DFT results

At the rev-vdW-DF2 level, the reaction ZnF2* → ZnF* + F* on Pt(111) shows a Zn-F bond length in the transition state (breaking bond) of 3.70 Å, a transition-state imaginary-mode wavenumber with immobile slab atoms, sign dropped of 37 1/cm, a q_Bader(ads) at the TS of -0.27 e and a ΔZPE‡ (forward) of 0.00 eV.